Simulation summary

| Formula | Symmetry | Functional | Magnetic moment per atom [μB per atom] |
|---|---|---|---|
| CaZnAlGe₂ | P3m1 | DFT-r2SCAN | 0.00 |